NiCoNa2O4 in C2/m, shear strain of +3.6% between the [100] and [010] directions by MACE-MPA-0 (machine-learned potential) → energy relative to the unstrained structure 2.220 meV atom⁻¹, τ_shear 1.923 GPa
chromium(III) selenide in P-31c by PET-OMat-S (machine-learned potential) → formation energy -0.52 eV atom⁻¹; vs expt.: Cr2Se3 (γ): formation enthalpy = -246.7 kJ/mol, or -0.51138 eV/atom (298 K)
WTa2Hf3N6 in P3m1 by HSE06 hybrid DFT → DOS within ~0.4 eV of EF 0.244 states/eV per atom
GaCdNi4Ti2 in P4/mmm, using the Ti2Ni4InGa cell parameters by r2SCAN meta-GGA → lowest optical-branch frequency at the BZ center (negative for an imaginary mode) 80.10 cm-1
InCuSc2O5 in P3m1 by r2SCAN+rVV10 → density ρ 5.290 g/cm³, average distance from each atom to its closest neighbor 2.089 angstrom, unit-cell parameter a 3.253 angstrom, lattice parameter c 11.93 angstrom, In-site bond length averaged over the 3 nearest neighbours 2.112 angstrom
HfZrTaNbSn2 in Ama2 by DFT (PBEsol) → DOS within ~0.4 eV of EF 0.575 states/eV per atom, energy per atom referenced to the C2 atomic arrangement 0.252 meV atom⁻¹
AlGa2AgLa in I-4m2 by PET-OMat-S (machine-learned potential) → VRH shear modulus G 43.60 GPa, isotropic Young's modulus in the Voigt–Reuss–Hill (VRH) scheme 109.3 GPa, elastic stiffness coefficient c11 124.5 GPa, elastic stiffness coefficient c12 37.17 GPa, elastic stiffness coefficient c13 54.31 GPa, elastic stiffness coefficient c33 127.9 GPa
TiFeN in P4/nmm by SevenNet-l3i5 (machine-learned potential) → lowest optical-branch frequency at the BZ center (negative for an imaginary mode) 148.9 cm-1
InFeZr2 in P4/mmm by r2SCAN meta-GGA (remark: doubtful: it relaxed to a cell whose proportions differ from the given one's by over 8%) → DOS within ~0.2 eV of EF 0.496 states/eV per atom, average Fermi velocity 3.385 10⁵ m/s, near-EF spin polarization 29.01 %, maximum spin magnetic moment on a single atom 2.047 μ_B
GaInCu4Zr10 in Cmmm, under 15 GPa pressure by r2SCAN meta-GGA → DOS within ~0.4 eV of EF 0.711 states/eV per atom
Pt3OsY2Si4 in P-4m2, -1.2% (001) biaxial strain by r2SCAN meta-GGA → DOS within ~0.2 eV of EF 0.295 states/eV per atom, energy relative to the unstrained structure 4.204 meV atom⁻¹, direction-averaged in-plane stress σip (positive for tension) -3.290 GPa
MnK2GeF6 in R-3, +2% (0001) biaxial strain by WC → magnetic moment 0.50 Bohr magnetons per atom
PbCd2Se2Te in P3m1 by HSE06 hybrid DFT → calculated Eg 1.42 eV
RhSeBr in P3m1 by DFT-LDA → elastic stiffness coefficient c33 30.16 GPa, elastic stiffness coefficient c44 12.54 GPa, νH 0.286
TaTi3Se8 in P-3m1, using the Hf3TaSe8 cell parameters by HSE06 hybrid DFT → calculated Eg 0.00 eV
HfTaCSi in R3m by r2SCAN meta-GGA → unit-cell parameter a 3.206 angstrom, lattice parameter c 19.81 angstrom, density ρ 11.29 g/cm³, average distance from each atom to its closest neighbor 2.342 angstrom
Al3BN4 in Imm2 by DFT (PBEsol) → conduction-band effective mass 0.45 m0
HfMo3Se2Te6 in P3m1, +1.2% uniaxial strain along [0001] by HSE06 hybrid DFT → DOS within ~0.4 eV of EF 0.129 states/eV per atom
Cu2HgIn2Se5 in Cm by MACE-MPA-0+D3(BJ) (machine-learned potential) → VRH shear modulus G 15.66 GPa, isotropic Young's modulus in the Voigt–Reuss–Hill (VRH) scheme 42.99 GPa, νH 0.373, polycrystalline longitudinal elastic wave velocity vl 3.522 km/s, S-wave velocity of the polycrystalline material 1.585 km/s, θD from the mean sound velocity 181.1 K
AuIrHf in Cmcm by SevenNet-0 (machine-learned potential) → formation energy -0.69 eV atom⁻¹
HfCs2F4Br2 in C2/m, (001)-plane biaxial strain: +3%, cell clamped out of plane by r2SCAN meta-GGA → average distance from each atom to its closest neighbor 2.376 angstrom, distance from fluorine to the closest atom in its first coordination shell 1.976 angstrom, longest center-to-vertex distance in the F coordination polyhedron 1.976 angstrom
Nb3Ti2Mo2 in R-3m by r2SCAN meta-GGA → DOS within ~0.2 eV of EF 1.085 states/eV per atom
Zn4In6Sr in P-6m2 by OFR2 (remark: doubtful) → DOS within ~0.4 eV of EF 0.390 states/eV per atom
carbon disulfide in Cmce, -0.8% (001) biaxial strain by rVV10 → 50th-percentile optical transition energy 3.864 eV
Bi2ZnO6 in C2 by DFT (PBEsol) → DOS within ~0.2 eV of EF 0.198 states/eV per atom
FePtPd2 in P3m1 by EAM (force field) (remark: without LO-TO splitting) → highest Γ-point phonon frequency 254 cm-1
Zn2HgPbTe4 in P3m1 by HSE06 hybrid DFT → calculated Eg 1.24 eV
C5H5BrIN in P2_1/m by PET-MAD-S 1.6+D3(BJ) (machine-learned potential) → volume 14.5 Å3/atom
Ca2PN3 in Cmce by r2SCAN meta-GGA (remark: doubtful) → hole conductivity effective mass (directional harmonic mean) 1.028 m0
FeCaOTe in Cmcm by DFT (PBEsol) → hole conductivity effective mass (directional harmonic mean) 1.940 m0, maximum spin magnetic moment on a single atom 3.115 μ_B
naphthalene in P2_1/c, under 0.5 GPa pressure by r2SCAN+rVV10 → conduction-band effective mass 2.94 m0
orthorhombic tridymite (silica) in C222_1, -2% uniaxial deformation along [100] by DFT (PBEsol) → energy relative to the unstrained structure 1.433 meV atom⁻¹, uniaxial normal stress (compression negative) -0.975 GPa